Calculated properties

Lu2O2Te (P-3m1), -1% biaxial strain parallel to (10-10)
functional: PBEsol
lowest optical phonon at the zone centre (negative if imaginary): 99.68 cm⁻¹

Ge5C3 (Cm), +2% biaxial strain in (001), no Poisson relaxation
functional: PET-OMat-S (machine-learned potential)
lowest optical phonon at the zone centre (negative if imaginary): 82.65 cm⁻¹

MgYPt4 (F-43m), on the lattice of MgYNi4
functional: HSEsol
lowest optical phonon at the zone centre (negative if imaginary): -80.28 cm⁻¹

1T-TiS2 (P-3m1)
functional: HSE06+D3(BJ)
lowest optical phonon at the zone centre (negative if imaginary): 150.5 cm⁻¹

La2Mg (Cmcm), +1% biaxial strain parallel to (001)
functional: r2SCAN
lowest optical phonon at the zone centre (negative if imaginary): 29.33 cm⁻¹

MgPt5 (P4/mmm)
functional: MACE-MPA-0 (machine-learned potential)
lowest optical phonon at the zone centre (negative if imaginary): 49.14 cm⁻¹

MoCaAsO6 (P312), using the BaMoAsO6 cell parameters
functional: PET-OMat-S (machine-learned potential)
lowest optical phonon at the zone centre (negative if imaginary): 25.83 cm⁻¹

AlGa3As3Sb (R3m)
functional: GAM
lowest optical phonon at the zone centre (negative if imaginary): 41.73 cm⁻¹

TaMo3Se6Te2 (P2/m)
functional: rVV10
lowest optical phonon at the zone centre (negative if imaginary): -206.8 cm⁻¹

Al5In2As6Sb (R3m), -0.75% biaxial strain parallel to (0001)
functional: r2SCAN
lowest optical phonon at the zone centre (negative if imaginary): 27.58 cm⁻¹

Zn3BeS4 (P3m1)
functional: r2SCAN
lowest optical phonon at the zone centre (negative if imaginary): 61.21 cm⁻¹
mean lattice thermal conductivity at 300 K: 18.30 W/(m K)
lattice thermal conductivity across the c axis at 300 K: 19.02 W/(m K)
lattice thermal conductivity along the c axis at 300 K: 16.88 W/(m K)
mean lattice thermal conductivity at 300 K with a single isotope of each element: 19.58 W/(m K)

TaCu3 (P-6m2)
functional: PBEsol
lowest optical phonon at the zone centre (negative if imaginary): 73.18 cm⁻¹
resistivity from phonons at 300 K (in the basal plane): 20.55 μΩ cm
resistivity from phonons at 300 K (along c): 26.80 μΩ cm
electron-phonon coupling constant λ: 0.901
electrons' mean free path at 300 K: 4.743 nm

AlGa4P4Sb (Imm2), -1% biaxial strain parallel to (001)
functional: GFN1-xTB (tight binding)
lowest optical phonon at the zone centre (negative if imaginary): 35.28 cm⁻¹

Zn3BeS2Se2 (Cmm2), +1% biaxial strain parallel to (001)
functional: PBEsol
lowest optical phonon at the zone centre (negative if imaginary): 78.95 cm⁻¹
mean electronic relative permittivity: 6.464
long-wavelength refractive index (mean over directions): 2.542

Ag5Sr (F-43m), 1.5 GPa
functional: HISS
lowest optical phonon at the zone centre (negative if imaginary): 53.93 cm⁻¹

Zn2Cd2S3Se (Pm)
functional: PBEsol
lowest optical phonon at the zone centre (negative if imaginary): 44.53 cm⁻¹